m-zirconium(IV) oxide(010), 7.8-Å-thick slab | rigid-ion Morse (force field) | surface energy 3.82 J/m² [lab value: ZrO2 (monoclinic, P21/c): mean surface energy = 2.9 J/m² (surface enthalpy, hydrated surface, averaged over facets, calorimetry on nanoparticles)]
L11 PtCu, neutral platinum-on-copper antisite, supercell of 32 atoms | PBE | mean outward shift of the defect site's first shell of neighbours 0.025 Å | largest shift of a host atom 0.053 Å
Pa3Sb4 (space group I-43d), Zr substituting for Pa, 16.7% Zr | r²SCAN | lattice constant a 9.087 Å | mean distance from the doped site to its 8 nearest neighbours 3.098 Å | change in volume per atom -1.864 %
rhombohedral sodium metaniobate(11-20) (space group R3c), 5.5-Å-thick slab | LDA (remark: doubtful: it includes the strain energy of another functional's geometry) | surface energy 0.99 J/m²